Computed values

We ran ωB97M-V//ωB97X-D3(BJ) on electron-impact ion-pair formation from gas-phase Rh(SiH₃)(CO)₄ yielding Rh(CO)₄⁺ and SiH₃⁻ (remark: not checked against measurements) and found that its thermochemical threshold energy at 0 K is 7.72 eV.
When dissociative attachment of a free electron to an isolated ZnS molecule producing Zn and S⁻ is calculated with CCSD(T)//ωB97X-D3(BJ) (remark: not checked against measurements), the thermochemical threshold energy at 0 K is -0.61 eV.
We ran r2SCAN on H interstitial in amorphous In-Ga-O (In:Ga = 2:1) (total charge -1, r(H–In)₁ = 1.83 Å, r(H–In)₂ = 1.98 Å, r(H···O) = 2.42 Å to the nearest O) (remark: a learned potential made the glass; this method's wavenumbers just missed their lab check) and found that its highest harmonic wavenumber of H is 1472 cm-1 and its Bader charge of H is -0.42 e.
When gaseous In(SiMe3)Cl (name: chloro(trimethylsilyl)indium) is calculated with ωB97M-V//ωB97X-D3(BJ) (remark: not checked against measurements), the adiabatic electron affinity is 1.93 eV.